DFT-r2SCAN run on Rb6SnF12 in R-3 finished: ⟨V_Bader⟩(Rb) = 26.4 Å³, ⟨V_Bader⟩(Sn) = 9.4 Å³, ⟨V_Bader⟩(F) = 17.8 Å³
DFT-HSE06 run on cubic Cu3B7O13Br finished: theoretical bandgap energy = 3.13 eV
DFT-r2SCAN run on Bi2MoZr6 in P-62m, hexagonal finished: electric field gradient (EFG) V_zz at molybdenum nuclei = 4.07 ×10²¹ V/m², Mo-site field-gradient asymmetry parameter = 0.00, magnitude of e²qQ/h at the Mo site = 2.17 MHz, maximum molybdenum nuclear quadrupole resonance (NQR) frequency = 0.650 MHz, electric field gradient (EFG) V_zz at bismuth nuclei = 2.35 ×10²¹ V/m², Bi-site field-gradient asymmetry parameter = 0.00
DFT-r2SCAN run on Zr4O in Pm-3m finished: bare Drude plasma energy = 4.75 eV, lowest bulk plasmon energy = 8.89 eV, plasmonic quality factor −ε_1/ε_2 at 633 nm = 0.13, solar absorptivity of the opaque material = 38 %, luminous transmittance of a 10 nm thick film = 17 %, average imaginary part of the interband relative permittivity (800–2500 nm) = 37